DFT results

* tetragonal PbTiO3 [P4mm], C on Pb's site: r²SCAN net atomic charge of C from Bader analysis, defect charge state +2 2.33 e, net atomic charge of C from Bader analysis, defect charge state 0 1.15 e, net atomic charge of C from Bader analysis, defect charge state -2 0.27 e
* tetragonal perovskite TiBaO3, C interstitial (C_i): r²SCAN (remark: the perfect host is probably unstable at 0 K) net atomic charge of C from Bader analysis, defect charge state +4 2.25 e, net atomic charge of C from Bader analysis, defect charge state +2 1.34 e, net atomic charge of C from Bader analysis, defect charge state 0 0.28 e, net atomic charge of C from Bader analysis, defect charge state -1 -0.17 e, net atomic charge of C from Bader analysis, defect charge state -2 -0.22 e
* 2H-WS2 [#194], C interstitial (C_i): r2SCAN+rVV10 (remark: this charge state isn't settled) net atomic charge of C from Bader analysis, defect charge state 0 -1.13 e
* monoclinic HfO2 [P21/c], interstitial C: r²SCAN net atomic charge of C from Bader analysis, defect charge state +4 2.27 e, net atomic charge of C from Bader analysis, defect charge state +2 1.17 e, net atomic charge of C from Bader analysis, defect charge state +1 0.54 e, net atomic charge of C from Bader analysis, defect charge state 0 -0.04 e
* zinc-blende ZnSe [F-43m], C on Zn's site: r²SCAN (remark: this charge state isn't settled) net atomic charge of C from Bader analysis, defect charge state +2 -0.38 e, net atomic charge of C from Bader analysis, defect charge state +1 -0.39 e, net atomic charge of C from Bader analysis, defect charge state 0 -0.16 e, net atomic charge of C from Bader analysis, defect charge state -1 -0.72 e, net atomic charge of C from Bader analysis, defect charge state -3 -0.96 e
* C substituting for O in an orthorhombic Hf0.5Zr0.5O2 capacitor with W(001) electrodes, outermost electrode layer at interface 1, site coordinated by 2 Hf + 1 W, 7.5×10¹³ cm⁻²: HSE (remark: one site in one model; the defect moves or rebonds away from this site) net Bader charge of the C atom -1.80 e
* h-BN, C interstitial (C_i): r2SCAN+rVV10 net atomic charge of C from Bader analysis, defect charge state +2 0.50 e, net atomic charge of C from Bader analysis, defect charge state +1 -0.06 e, net atomic charge of C from Bader analysis, defect charge state -1 -1.05 e, net atomic charge of C from Bader analysis, defect charge state -2 -1.85 e
* zincblende GeSi, C substitutional on Ge (C_Ge): r²SCAN net atomic charge of C from Bader analysis, defect charge state 0 -2.39 e